Calculated properties

MnPt(CN)2 (R-3m); DFT-PBEsol; formation energy 0.3 eV/atom
hexagonal YBiPoSe₂ (P6₃mc, #186); optB86b-vdW; volume 31 Å³/atom
tetragonal CaGa₂Se₄ (I-4, #82); r2SCAN+rVV10; formation energy -1.1 eV/atom
tetragonal Li₂CdGeSe₄ (I-42m, #121); DFT (r2SCAN); volume 25 Å³/atom
tetragonal LiCu₂AsSe₄ (I-4, #82); DFT (r2SCAN); net magnetic moment 0.0 μB/atom
LiCaP (Pnma), gap: HSE06, wavelength: 589, thickness: 500; r2SCAN with independent particles and HSE06's gap, where absorption reaches 1 per μm; photon energy at which absorption reaches 1 per μm 2.55 eV
trigonal SrSi₂ (P-3m1, #164); DFT (r2SCAN); density 3.39 g/cm³; cohesive energy 4.13 eV/atom; states at Fermi level 0.18 per eV per atom; vs experiment: SrSi2 (P4332): density 3.401 g/cm³ (X-ray)
NaGaO2 (R-3m); DFT (r2SCAN); electronic permittivity by r2SCAN 3.30
LaBiO2I2 (P4mm); hybrid DFT (HSE06); calculated band gap 2.4 eV
monoclinic MnFeO₃ (C2, #5); PBE+U; volume 11 Å³/atom
L21 Co₂VAl; r2SCAN+rVV10; formation energy -0.4 eV/atom
orthorhombic LiLaSiO₄ (Pna2₁, #33); DFT (r2SCAN); net magnetic moment 0.0 μB/atom